First-principles data

crystal	case	functional	remark	ETS relative to the separated reactants [eV]	energy barrier with respect to the adsorbed state [eV]
clean (110) facet of W	reaction Si2Cl6 → Si2Cl6* (between the inhibitors) at a full inhibitor layer of (dimethylamino)trimethylsilane (bound by SiMe3(NMe2) → SiC5H14N* + ½ H2; 2.0 per nm²), 1.48 nm² surface unit cell	optB88-vdW//r2SCAN+rVV10	not checked against measurements; the inhibitors move aside, over an unknown barrier; the top may be a constrained point on the way into the layer	0.77	1.45